Calculated properties

When SnSi2C3 in P3m1, No. 156 is calculated with PBE, the calculated electronic band gap is 0.54 eV.
When Ga3V3N8 in P-6, No. 174 is calculated with PBEsol (remark: doubtful: the gap is so narrow that the bands may be crossed or inverted), the calculated electronic band gap is 0.06 eV.
We ran GW (G0W0@PBE) on Ge4S2SeTe in Pm, No. 6 (biaxially strained by +1% in the (001) plane) and found that its calculated electronic band gap is 1.09 eV.
When BiAlPAs in R3m is calculated with r²SCAN, the calculated electronic band gap is 0.00 eV.